Simulation summary

Phosphorus interstitial migration in C1 W1 (P-6m2, #187) (P substituting for C and displacing it when at rest, top saddle along the 3D diffusion path, P bonded to 2 C and 3 W, host W shifted off ideal lattice positions) was studied in r2SCAN meta-GGA, where its P vibrational energy ħω (lowest of three modes, frozen host lattice) equals 42 meV, its second-lowest of the three local vibrational mode energies of P (host atoms fixed) equals 60 meV and its vibrational quantum hν of P in a rigid host (stiffest of three modes) equals 96 meV.
Within r2SCAN meta-GGA, the bound P–vacancy pair, with the vacancy on the Si site, in Ni3 Si1 (Pm-3m, #221) (P in 12-fold Ni coordination) is found to have a P vibrational energy ħω (lowest of three modes, frozen host lattice) of 24 meV, a second-lowest of the three local vibrational mode energies of P (host atoms fixed) of 24 meV and a vibrational quantum hν of P in a rigid host (stiffest of three modes) of 24 meV.